Simulation summary

a free-standing (001) film of 4 cation layers cut from monoclinic (P21/c) Hf0.5Zr0.5O2 (Hf and Zr in alternate planes, with 2 H2O taken up on each face per 27 Å² cell) was studied in r2SCAN+rVV10 (remark: not checked against measurements), where its surface stress σs parallel to the 5.11 Å side of the cell (+ tensile, − compressive) equals 0.08 N/m, its τ⊥ (surface stress normal to the 5.11 Å cell edge, tension positive) equals 1.40 N/m and its absolute off-diagonal component of the surface stress tensor, with one axis along the 5.11 Å cell edge equals 0.59 N/m.